Relaxed structures from a DFT study of interstitial Ag in Al2O3 (R-3c)

They can include metastable forms and reference structures, such as a clean host or a free molecule. Learned potentials proposed many of the starting structures, and made any amorphous part.

A periodic cell (AgAl76O114, charge +2, net moment 1 μB), relaxed in HSE06:
191
Lattice="4.7596 10.9917 -4.3321 7.1393 -9.6178 -4.3321 -11.8989 -1.374 -4.3321" pbc="T T T"
Al 0.022 -0.018 -11.047
Al 0.001 -2.758 -10.583
Al 2.382 1.378 -10.588
Al -2.38 1.37 -10.402
O 4.019 -1.263 -9.753
O 4.035 1.265 -9.753
O 1.657 2.864 -9.757
O -0.923 4.132 -9.755
O -3.11 5.389 -9.753
O -3.108 -5.391 -9.746
O -0.924 -4.126 -9.742
O -3.106 -2.872 -9.74
O 1.65 -2.861 -9.748
O -0.715 -1.273 -9.738
O -3.314 -0.015 -9.707
O 1.463 -0.001 -9.748
O 6.185 -0.034 -9.733
O -0.712 1.26 -9.714
O -3.115 2.873 -9.717
O 8.67 1.176 -9.578
Al -4.755 -5.495 -8.905
Al -0.002 -5.49 -8.906
Al -2.37 -1.402 -8.904
Al 2.381 -1.379 -8.908
Al 7.125 -1.391 -8.886
Al 4.75 2.747 -8.901
Al -4.786 2.752 -8.912
Al 0.019 2.769 -8.916
Al -2.378 6.875 -8.911
Al -4.735 -8.23 -8.404
Al -2.382 -4.128 -8.418
Al 2.377 -4.113 -8.43
Al 9.499 -0.058 -8.376
Al -4.779 -0.022 -8.414
Al 0.027 -0.004 -8.418
Al 4.748 -0.003 -8.42
Al -2.39 4.149 -8.425
Al 2.388 4.124 -8.427
Al -4.757 8.237 -8.423
O -3.842 -9.621 -7.577
O -1.657 -8.356 -7.587
O -4.029 -6.755 -7.589
O 0.7 -6.751 -7.586
O -6.216 -5.507 -7.597
O -1.462 -5.493 -7.577
O 3.326 -5.498 -7.578
O -4.032 -4.237 -7.579
O 0.732 -4.237 -7.576
O 5.492 -4.198 -7.59
O -6.413 -2.636 -7.579
O -1.65 -2.641 -7.576
O 3.107 -2.635 -7.583
O 7.869 -2.639 -7.578
O -3.837 -1.385 -7.575
O 0.928 -1.374 -7.576
O 5.678 -1.367 -7.577
O 10.445 -1.391 -7.574
O -6.416 -0.117 -7.572
O -1.644 -0.125 -7.612
O 3.107 -0.114 -7.583
O -4.048 1.488 -7.615
O 0.744 1.494 -7.587
O 5.49 1.487 -7.59
O -6.223 2.748 -7.582
O 3.304 2.747 -7.583
O -1.445 2.763 -7.622
O -4.045 4.021 -7.591
O 0.737 4.017 -7.594
O 5.475 4.01 -7.58
O -6.41 5.609 -7.581
O -1.653 5.62 -7.589
O 3.109 5.602 -7.581
O -3.836 6.874 -7.587
O 0.924 6.876 -7.583
O -6.416 8.131 -7.59
O -1.651 8.139 -7.583
O -4.038 9.73 -7.584
O -6.387 -8.369 -7.518
O 7.856 -0.135 -7.538
O 10.23 1.433 -7.482
O 8.032 2.773 -7.496
Al -2.38 1.378 -6.927
Al -0.002 5.504 -6.755
Al -7.138 -6.853 -6.726
Al -2.379 -6.869 -6.74
Al 2.295 -6.797 -6.748
Al -4.763 -2.755 -6.74
Al 9.518 -2.759 -6.731
Al 0.006 -2.748 -6.743
Al 4.755 -2.709 -6.743
Al -7.142 1.369 -6.741
Al 2.388 1.373 -6.744
Al 7.111 1.354 -6.709
Al -4.761 5.506 -6.746
Al 4.756 5.498 -6.735
Al -2.41 9.603 -6.742
Al -4.756 -5.49 -6.257
Al -0.034 -5.479 -6.254
Al 4.776 -5.383 -6.278
Al -7.14 -1.375 -6.258
Al -2.381 -1.391 -6.271
Al 2.383 -1.377 -6.262
Al 4.751 2.748 -6.253
Al -9.489 2.763 -6.255
Al -4.782 2.765 -6.282
Al 0.029 2.767 -6.288
Al 2.384 6.83 -6.254
Al -2.379 6.881 -6.266
Al 7.134 6.87 -6.254
Al 2.29 -9.679 -6.211
Al 7.141 -1.383 -6.243
O -3.132 0.125 -5.479
O -0.893 1.348 -5.502
O -3.091 2.688 -5.515
O -0.717 4.256 -5.459
O 1.676 -8.118 -5.421
O -0.92 -6.87 -5.416
O -3.106 -5.608 -5.419
O 1.641 -5.602 -5.415
O 6.41 -5.64 -5.441
O -5.487 -4.007 -5.418
O -0.735 -4.003 -5.413
O 4.023 -3.983 -5.416
O -8.057 -2.751 -5.42
O 6.216 -2.755 -5.414
O -3.304 -2.737 -5.401
O 1.454 -2.744 -5.413
O -10.219 -1.493 -5.412
O -5.49 -1.489 -5.409
O -0.731 -1.482 -5.419
O 4.03 -1.48 -5.416
O -7.862 0.112 -5.41
O 1.664 0.112 -5.417
O 6.403 0.105 -5.403
O -10.443 1.372 -5.428
O -5.677 1.377 -5.42
O 3.836 1.374 -5.415
O -7.86 2.635 -5.413
O 1.65 2.634 -5.407
O 6.395 2.627 -5.41
O -5.483 4.235 -5.407
O 4.032 4.235 -5.414
O -3.306 5.513 -5.423
O 1.461 5.489 -5.42
O 6.212 5.496 -5.421
O -0.73 6.76 -5.419
O 4.032 6.756 -5.414
O 1.647 8.32 -5.407
O 6.407 8.359 -5.421
O 3.813 9.62 -5.42
O 6.458 -8.218 -5.32
O 3.86 -6.784 -5.347
Al -2.387 -4.126 -4.574
Al 2.377 -4.109 -4.567
Al -9.509 -0.001 -4.568
Al -4.784 -0.014 -4.593
Al 0.038 -0.016 -4.608
Al 4.751 -0.002 -4.57
Al 2.391 4.124 -4.577
Al -2.359 4.179 -4.621
Al 4.762 8.235 -4.567
Al -2.364 1.428 -4.469
Al 4.744 -8.298 -4.196
Al 2.342 -6.854 -4.057
Al 0.002 -2.762 -4.098
Al -4.764 -2.749 -4.093
Al 4.766 -2.744 -4.091
Al -7.15 1.375 -4.097
Al 2.389 1.374 -4.096
Al 0.015 5.513 -4.112
Al 4.758 5.501 -4.089
O -1.53 2.945 -3.42
O 0.926 -4.126 -3.252
O 3.114 -2.868 -3.252
O -1.48 -0.086 -3.319
O -4.079 1.348 -3.345
O 0.954 4.156 -3.265
O 3.11 -5.388 -3.246
O -1.643 -2.887 -3.249
O 0.738 -1.268 -3.25
O -4.03 -1.23 -3.224
O -6.215 0.001 -3.237
O 3.3 0 -3.249
O 0.703 1.248 -3.244
O 3.105 2.857 -3.245
O 3.12 5.385 -3.244
Al 0.089 2.809 -2.454
Al -2.397 -1.487 -2.387
Al 2.413 -1.391 -2.411
Ag -2.38 1.374 -2.166
Al 0.085 -0.073 -1.917

A periodic cell (AgAl76O114, charge +1), relaxed in HSE06:
191
Lattice="4.7596 10.9917 -4.3321 7.1393 -9.6178 -4.3321 -11.8989 -1.374 -4.3321" pbc="T T T"
Al 0.02 -0.01 -11.053
Al 0.002 -2.755 -10.588
Al 2.384 1.376 -10.583
Al -2.38 1.374 -10.431
O -3.109 -5.384 -9.747
O -0.924 -4.124 -9.748
O -3.107 -2.868 -9.748
O 1.652 -2.863 -9.749
O -0.718 -1.27 -9.745
O 4.022 -1.267 -9.75
O -3.311 -0.012 -9.715
O 1.463 -0.004 -9.742
O 6.19 -0.025 -9.744
O -0.714 1.26 -9.715
O 4.032 1.263 -9.745
O -3.114 2.873 -9.715
O 1.657 2.865 -9.747
O -0.921 4.135 -9.745
O -3.108 5.391 -9.742
O 8.672 1.169 -9.608
Al -4.758 -5.496 -8.904
Al -0.003 -5.49 -8.906
Al -2.372 -1.398 -8.909
Al 2.382 -1.381 -8.905
Al 7.132 -1.383 -8.898
Al 4.758 2.749 -8.904
Al -4.784 2.752 -8.909
Al 0.016 2.767 -8.909
Al -2.375 6.875 -8.905
Al -4.721 -8.242 -8.398
Al -2.385 -4.128 -8.425
Al 2.38 -4.121 -8.425
Al -4.776 -0.019 -8.42
Al 0.025 -0.005 -8.42
Al 4.753 0 -8.423
Al 9.501 -0.035 -8.399
Al -2.388 4.145 -8.42
Al 2.387 4.12 -8.424
Al -4.756 8.238 -8.423
O -1.65 -8.355 -7.581
O -4.026 -6.754 -7.581
O 0.693 -6.747 -7.586
O -6.217 -5.501 -7.589
O -1.466 -5.491 -7.579
O 3.321 -5.505 -7.573
O -4.034 -4.236 -7.58
O 0.73 -4.234 -7.584
O 5.488 -4.2 -7.581
O -6.413 -2.636 -7.582
O -1.652 -2.644 -7.588
O 3.107 -2.637 -7.583
O 7.868 -2.637 -7.581
O -3.839 -1.388 -7.585
O 0.93 -1.377 -7.582
O 5.68 -1.367 -7.58
O 10.443 -1.381 -7.581
O -6.417 -0.117 -7.582
O -1.645 -0.126 -7.614
O 3.109 -0.114 -7.581
O -4.046 1.487 -7.614
O 0.741 1.491 -7.584
O 5.492 1.488 -7.589
O 3.305 2.747 -7.58
O -6.223 2.752 -7.587
O -1.448 2.76 -7.614
O -4.042 4.018 -7.584
O 0.735 4.013 -7.588
O 5.482 4.012 -7.581
O -6.411 5.611 -7.58
O -1.652 5.615 -7.582
O 3.108 5.597 -7.579
O -3.836 6.871 -7.581
O 0.922 6.871 -7.584
O -6.415 8.134 -7.589
O -1.65 8.131 -7.583
O -4.036 9.724 -7.58
O -3.817 -9.616 -7.547
O -6.378 -8.355 -7.503
O 7.859 -0.13 -7.548
O 10.232 1.456 -7.502
O 8.044 2.776 -7.503
Al -2.38 1.374 -6.899
Al -2.377 -6.87 -6.737
Al -7.141 -6.848 -6.721
Al 2.305 -6.826 -6.748
Al -4.765 -2.753 -6.741
Al 0.004 -2.75 -6.746
Al 9.518 -2.751 -6.737
Al 4.757 -2.715 -6.741
Al -7.144 1.371 -6.746
Al 2.386 1.372 -6.741
Al 7.12 1.362 -6.721
Al -4.762 5.502 -6.741
Al 0 5.501 -6.747
Al 4.757 5.498 -6.737
Al -2.406 9.599 -6.741
Al -4.755 -5.491 -6.256
Al -0.029 -5.482 -6.256
Al -7.143 -1.375 -6.26
Al -2.379 -1.397 -6.277
Al 2.382 -1.377 -6.26
Al 7.14 -1.379 -6.251
Al 4.753 2.749 -6.256
Al -9.492 2.766 -6.256
Al -4.779 2.758 -6.277
Al 0.018 2.76 -6.277
Al 2.383 6.838 -6.256
Al -2.379 6.873 -6.26
Al 7.135 6.872 -6.251
Al 2.305 -9.66 -6.249
Al 4.76 -5.409 -6.249
O -3.142 0.11 -5.495
O -0.906 1.346 -5.494
O -3.093 2.664 -5.494
O -0.72 4.252 -5.45
O 1.667 -8.121 -5.424
O -0.923 -6.871 -5.415
O -3.107 -5.609 -5.416
O 1.622 -5.592 -5.416
O 6.412 -5.628 -5.425
O -5.486 -4.008 -5.417
O -0.736 -4.009 -5.417
O 4.022 -3.973 -5.411
O -8.053 -2.754 -5.418
O -3.303 -2.744 -5.408
O 1.458 -2.748 -5.416
O 6.217 -2.749 -5.413
O -10.211 -1.497 -5.411
O -5.493 -1.491 -5.417
O -0.717 -1.503 -5.45
O 4.031 -1.475 -5.418
O -7.869 0.111 -5.416
O 1.657 0.11 -5.416
O 6.404 0.109 -5.41
O -10.413 1.391 -5.416
O -5.702 1.372 -5.449
O 3.834 1.375 -5.417
O -7.863 2.642 -5.417
O 1.647 2.633 -5.408
O 6.398 2.63 -5.413
O -5.484 4.232 -5.408
O 4.03 4.236 -5.416
O -3.304 5.502 -5.417
O 1.46 5.489 -5.417
O 6.209 5.498 -5.415
O -0.729 6.759 -5.416
O 4.032 6.758 -5.415
O 1.652 8.323 -5.416
O 6.41 8.356 -5.413
O 3.819 9.626 -5.425
O 6.553 -8.19 -5.273
O 3.814 -6.719 -5.275
Al -2.383 -4.128 -4.574
Al 2.375 -4.111 -4.566
Al -9.507 -0.002 -4.566
Al -4.799 -0.003 -4.599
Al 0.021 -0.033 -4.599
Al 4.752 0.001 -4.573
Al 2.387 4.122 -4.574
Al -2.362 4.157 -4.599
Al 4.759 8.242 -4.572
Al -2.381 1.372 -4.426
Al 4.759 -8.245 -4.24
Al 2.358 -6.837 -4.066
Al 0.004 -2.759 -4.099
Al -4.761 -2.749 -4.093
Al 4.763 -2.742 -4.091
Al -7.151 1.375 -4.099
Al 2.381 1.372 -4.093
Al 0.007 5.506 -4.1
Al 4.757 5.503 -4.092
O -1.436 -0.152 -3.391
O -4.172 1.317 -3.389
O -1.53 2.956 -3.392
O -1.643 -2.897 -3.254
O 3.302 0.001 -3.251
O 3.108 2.859 -3.252
O 0.95 4.148 -3.254
O 3.097 -5.367 -3.215
O 0.921 -4.122 -3.249
O 3.116 -2.862 -3.248
O 0.758 -1.278 -3.249
O -4.033 -1.243 -3.241
O -6.246 -0.018 -3.249
O 0.712 1.251 -3.24
O 3.118 5.389 -3.247
Al -2.381 -1.46 -2.417
Al 2.409 -1.388 -2.409
Al 0.076 2.791 -2.417
Ag -2.375 1.378 -2.168
Al 0.075 -0.044 -1.916

A periodic cell (AgAl76O114, charge +1), relaxed in HSE06:
191
Lattice="4.7596 10.9917 -4.3321 7.1393 -9.6178 -4.3321 -11.8989 -1.374 -4.3321" pbc="T T T"
Al -0.002 0.001 -10.733
Al 0.017 -2.784 -10.559
Al -2.42 1.377 -10.56
Al 2.402 1.407 -10.559
O -3.105 -2.855 -9.753
O 4.025 -1.261 -9.753
O -0.92 4.116 -9.753
O -3.105 -5.38 -9.744
O -0.924 -4.129 -9.742
O 1.661 -2.881 -9.71
O -0.714 -1.291 -9.665
O -3.325 0.002 -9.71
O 1.474 0.028 -9.665
O 6.211 0.001 -9.744
O -0.762 1.264 -9.664
O 4.037 1.264 -9.742
O -3.114 2.865 -9.742
O 1.664 2.879 -9.71
O -3.106 5.379 -9.744
Al -4.755 -5.46 -8.904
Al 0.002 -5.5 -8.898
Al -2.4 -1.382 -8.882
Al 2.397 -1.387 -8.882
Al 7.106 -1.388 -8.904
Al -4.764 2.748 -8.898
Al 0.003 2.77 -8.882
Al 4.762 2.751 -8.898
Al -2.35 6.848 -8.904
Ag -7.133 9.616 -8.66
Al -4.758 -8.156 -8.408
Al -2.377 -4.124 -8.418
Al 2.381 -4.127 -8.413
Al -4.765 0.002 -8.413
Al 4.76 0.004 -8.418
Al 9.443 -0.043 -8.409
Al -2.383 4.121 -8.418
Al 2.384 4.125 -8.413
Al -4.683 8.198 -8.408
Al 0 0 -8.26
O -6.412 -8.373 -7.586
O -1.618 -8.341 -7.577
O 0.739 -6.751 -7.573
O -4.017 -6.72 -7.572
O -6.214 -5.495 -7.577
O -1.452 -5.494 -7.577
O 3.3 -5.491 -7.574
O -4.03 -4.222 -7.583
O 0.727 -4.239 -7.576
O 5.489 -4.228 -7.575
O -6.406 -2.639 -7.576
O -1.66 -2.642 -7.574
O 3.113 -2.639 -7.572
O 7.866 -2.634 -7.577
O -3.842 -1.376 -7.572
O 5.671 -1.379 -7.583
O 10.458 -1.366 -7.586
O -6.405 -0.112 -7.575
O 3.118 -0.117 -7.574
O 7.829 -0.119 -7.573
O -4.035 1.49 -7.577
O 5.484 1.489 -7.577
O -6.216 2.736 -7.573
O 3.308 2.75 -7.577
O -1.458 2.759 -7.574
O 8.032 2.769 -7.576
O -4.032 4.004 -7.577
O 0.729 4.015 -7.572
O 5.477 4.015 -7.573
O -6.414 5.571 -7.576
O -1.641 5.601 -7.583
O 3.105 5.603 -7.574
O -3.811 6.838 -7.572
O 0.917 6.867 -7.576
O -1.652 8.129 -7.577
O -4.047 9.74 -7.586
O 0.931 -1.385 -7.544
O -1.665 -0.114 -7.544
O 0.734 1.499 -7.544
O -3.815 -9.466 -7.434
O 10.107 1.432 -7.437
O -6.291 8.035 -7.435
Al -7.14 -6.866 -6.735
Al -2.367 -6.857 -6.726
Al 2.381 -6.863 -6.731
Al -4.76 -2.751 -6.734
Al -0.007 -2.77 -6.737
Al 9.517 -2.75 -6.735
Al 4.763 -2.747 -6.734
Al -7.134 1.369 -6.731
Al -2.396 1.391 -6.737
Al 2.403 1.379 -6.737
Al 7.122 1.378 -6.727
Al -4.755 5.478 -6.726
Al -0.003 5.498 -6.734
Al 4.753 5.493 -6.731
Al -2.377 9.617 -6.735
Al 2.376 -9.617 -6.251
Al -4.753 -5.494 -6.255
Al 0.003 -5.498 -6.252
Al 4.754 -5.479 -6.259
Al -7.122 -1.379 -6.26
Al 7.134 -1.37 -6.255
Al -4.763 2.747 -6.252
Al -9.517 2.75 -6.251
Al 4.76 2.751 -6.252
Al -2.381 6.863 -6.254
Al 2.367 6.857 -6.259
Al 7.14 6.867 -6.251
Al -2.403 -1.379 -6.248
Al 2.396 -1.392 -6.249
Al 0.007 2.77 -6.248
O -10.102 -1.43 -5.552
O 6.292 -8.036 -5.549
O 3.812 9.467 -5.549
O 4.046 -9.74 -5.4
O 1.651 -8.129 -5.409
O -0.917 -6.867 -5.41
O 3.811 -6.839 -5.413
O -3.105 -5.603 -5.411
O 1.642 -5.601 -5.402
O 6.414 -5.572 -5.409
O -5.477 -4.015 -5.412
O -0.729 -4.015 -5.414
O 4.032 -4.004 -5.409
O -8.031 -2.769 -5.409
O 1.457 -2.759 -5.411
O -3.307 -2.75 -5.409
O 6.216 -2.736 -5.412
O -5.484 -1.49 -5.409
O -0.734 -1.499 -5.442
O 4.035 -1.49 -5.409
O -7.827 0.119 -5.413
O -3.118 0.117 -5.412
O 1.665 0.114 -5.442
O 6.405 0.112 -5.411
O -10.458 1.366 -5.399
O -5.671 1.379 -5.402
O -0.931 1.385 -5.442
O 3.842 1.376 -5.414
O -7.866 2.634 -5.409
O -3.113 2.639 -5.414
O 1.66 2.642 -5.412
O 6.406 2.639 -5.41
O -5.489 4.228 -5.41
O -0.727 4.239 -5.409
O 4.03 4.222 -5.402
O -3.299 5.491 -5.411
O 1.452 5.494 -5.409
O 6.214 5.495 -5.409
O 4.017 6.72 -5.413
O -0.739 6.751 -5.412
O 1.618 8.34 -5.409
O 6.411 8.374 -5.4
Al 0 0 -4.726
Al 4.684 -8.199 -4.577
Al -2.384 -4.125 -4.572
Al 2.383 -4.121 -4.568
Al -9.441 0.043 -4.578
Al -4.76 -0.004 -4.568
Al 4.765 -0.002 -4.573
Al -2.381 4.127 -4.572
Al 2.377 4.124 -4.568
Al 4.758 8.155 -4.577
Al 2.351 -6.848 -4.082
Al -4.762 -2.751 -4.088
Al -0.003 -2.769 -4.104
Al 4.764 -2.748 -4.088
Al -7.106 1.388 -4.082
Al -2.397 1.388 -4.104
Al 2.4 1.382 -4.104
Al -0.002 5.5 -4.088
Al 4.755 5.46 -4.082
O -1.665 -2.878 -3.276
O 0.761 -1.263 -3.321
O -1.476 -0.028 -3.321
O 3.325 -0.002 -3.276
O 0.713 1.291 -3.321
O -1.661 2.881 -3.276
O 3.106 -5.379 -3.242
O 0.92 -4.116 -3.232
O 3.114 -2.864 -3.243
O -4.038 -1.264 -3.244
O -6.212 -0.001 -3.242
O -4.025 1.261 -3.233
O 3.105 2.855 -3.232
O 0.924 4.129 -3.243
O 3.105 5.379 -3.242
Al -2.403 -1.407 -2.426
Al 2.419 -1.376 -2.426
Al -0.018 2.784 -2.426
Al -0.002 0.001 -2.253

A periodic cell (AgAl76O114, net moment 1 μB), relaxed in HSE06:
191
Lattice="4.7596 10.9917 -4.3321 7.1393 -9.6178 -4.3321 -11.8989 -1.374 -4.3321" pbc="T T T"
O 1.049 -1.472 -11.54
Al 0.111 0.051 -10.783
Al 0.027 -2.749 -10.604
Al 2.432 1.408 -10.582
Al -2.416 1.4 -10.538
O -3.103 -5.386 -9.756
O -3.114 -2.854 -9.751
O 4.03 -1.266 -9.764
O 6.225 -0.009 -9.754
O 4.059 1.263 -9.752
O -0.922 4.121 -9.758
O -3.1 5.379 -9.758
O -0.914 -4.123 -9.749
O 1.666 -2.915 -9.688
O -0.708 -1.249 -9.696
O -3.339 0.014 -9.698
O -0.736 1.282 -9.687
O -3.122 2.876 -9.739
O 1.659 2.872 -9.744
O 1.511 0.094 -9.609
Al -4.754 -5.489 -8.914
Al 0.004 -5.496 -8.914
Al -2.386 -1.371 -8.903
Al 2.394 -1.389 -8.902
Al 7.12 -1.399 -8.917
Al 4.77 2.748 -8.911
Al -4.773 2.752 -8.903
Al 0.005 2.772 -8.894
Al -2.358 6.853 -8.914
Al -4.766 -8.227 -8.429
Al -2.372 -4.12 -8.432
Al 2.385 -4.134 -8.421
Al -4.764 0 -8.414
Al 4.766 -0.004 -8.426
Al -2.387 4.124 -8.427
Al 2.384 4.111 -8.438
Al -4.694 8.211 -8.383
Al 0.005 0.008 -8.297
Al 9.41 -0.037 -8.323
O -6.417 -8.346 -7.581
O -1.629 -8.343 -7.586
O -4.028 -6.753 -7.593
O 0.74 -6.762 -7.586
O -6.213 -5.496 -7.59
O -1.455 -5.5 -7.596
O 3.304 -5.503 -7.583
O 0.732 -4.255 -7.586
O -4.029 -4.237 -7.598
O 5.491 -4.239 -7.586
O -6.406 -2.641 -7.586
O -1.653 -2.638 -7.593
O 3.119 -2.645 -7.579
O 7.862 -2.64 -7.585
O -3.84 -1.378 -7.582
O 0.933 -1.385 -7.563
O 5.67 -1.39 -7.592
O 10.426 -1.411 -7.56
O -6.402 -0.111 -7.577
O -1.661 -0.108 -7.562
O 3.134 -0.126 -7.576
O 7.797 -0.121 -7.561
O -4.037 1.494 -7.58
O 5.482 1.487 -7.583
O -6.219 2.743 -7.583
O 3.305 2.739 -7.596
O -1.462 2.761 -7.587
O 7.984 2.796 -7.572
O -4.037 4.01 -7.586
O 0.73 4.011 -7.59
O 5.47 4.013 -7.594
O -6.414 5.613 -7.621
O -1.641 5.595 -7.592
O 3.096 5.579 -7.605
O -3.793 6.831 -7.585
O 0.896 6.848 -7.595
O -1.641 8.125 -7.588
O -3.999 9.755 -7.597
O -3.811 -9.571 -7.527
O 0.729 1.508 -7.549
O 9.992 1.539 -7.424
Al -2.377 -6.862 -6.752
Al -4.759 -2.757 -6.751
Al 0.001 -2.776 -6.751
Al 2.401 1.371 -6.755
Al 4.742 5.481 -6.759
Al -7.139 -6.862 -6.749
Al 2.386 -6.879 -6.741
Al 4.762 -2.758 -6.744
Al 9.515 -2.77 -6.732
Al -7.135 1.37 -6.739
Al -2.389 1.39 -6.747
Al 7.117 1.398 -6.723
Al -4.763 5.489 -6.738
Al -0.009 5.486 -6.746
Al -2.358 9.614 -6.747
Al 2.397 -9.626 -6.263
Al -4.761 -5.502 -6.274
Al 0.007 -5.507 -6.271
Al 4.759 -5.499 -6.262
Al -7.124 -1.372 -6.261
Al -2.399 -1.382 -6.268
Al 2.398 -1.391 -6.263
Al 7.125 -1.374 -6.255
Al -9.512 2.74 -6.263
Al -4.759 2.746 -6.26
Al 4.755 2.746 -6.263
Al 0.013 2.764 -6.262
Al -2.38 6.856 -6.265
Al 2.343 6.851 -6.309
Al 7.149 6.861 -6.268
O 6.383 -8.084 -5.461
O -0.733 -1.499 -5.458
O -10.171 -1.439 -5.516
O 1.673 0.131 -5.476
O -0.924 1.388 -5.46
O 3.987 6.675 -5.455
O 4.058 -9.755 -5.422
O 1.655 -8.137 -5.429
O -0.917 -6.876 -5.429
O 3.828 -6.864 -5.418
O -3.111 -5.615 -5.44
O 1.649 -5.609 -5.414
O 6.414 -5.59 -5.425
O -5.485 -4.019 -5.43
O -0.723 -4.027 -5.448
O 4.034 -4.015 -5.421
O -8.038 -2.756 -5.415
O -3.319 -2.762 -5.448
O 1.461 -2.769 -5.441
O 6.217 -2.749 -5.421
O -5.484 -1.49 -5.42
O 4.036 -1.494 -5.414
O -7.843 0.119 -5.42
O -3.115 0.114 -5.43
O 6.398 0.111 -5.412
O -10.439 1.374 -5.416
O -5.672 1.374 -5.416
O 3.845 1.374 -5.421
O -7.862 2.634 -5.421
O -3.108 2.637 -5.421
O 1.666 2.647 -5.426
O 6.393 2.642 -5.408
O -5.488 4.219 -5.427
O -0.726 4.231 -5.419
O 4.03 4.211 -5.417
O -3.291 5.482 -5.419
O 1.448 5.489 -5.425
O 6.208 5.495 -5.425
O -0.736 6.746 -5.422
O 1.655 8.345 -5.413
O 6.448 8.356 -5.415
Al 4.723 8.133 -4.751
Al 0.013 0.002 -4.727
Al -2.383 -4.141 -4.622
Al 2.38 -4.117 -4.583
Al -9.484 0.016 -4.584
Al -4.755 -0.005 -4.579
Al 4.763 -0.004 -4.575
Al -2.375 4.122 -4.576
Al 2.379 4.123 -4.58
Al 4.705 -8.235 -4.546
Ag 4.527 10.536 -4.325
Al 2.355 -6.849 -4.098
Al -4.757 -2.758 -4.107
Al 4.766 -2.751 -4.101
Al -0.012 -2.747 -4.105
Al -7.117 1.376 -4.095
Al -2.383 1.385 -4.116
Al 2.403 1.384 -4.118
Al 0.001 5.491 -4.097
Al 4.755 5.468 -4.093
O -1.725 -2.929 -3.379
O 0.851 -1.218 -3.434
O -1.45 0.007 -3.354
O 3.102 -5.374 -3.253
O 3.121 -2.867 -3.258
O -4.025 -1.272 -3.265
O -6.199 -0.003 -3.255
O 3.33 0.007 -3.272
O -4.017 1.255 -3.251
O 0.731 1.303 -3.325
O -1.65 2.865 -3.267
O 0.926 4.124 -3.253
O 3.109 5.369 -3.254
O 0.909 -4.109 -3.246
O 3.113 2.855 -3.249
Al -2.369 -1.408 -2.468
Al 2.424 -1.375 -2.429
Al -0.004 2.766 -2.415
Al 0.051 -0.014 -2.243
O -0.754 -1.671 -1.681
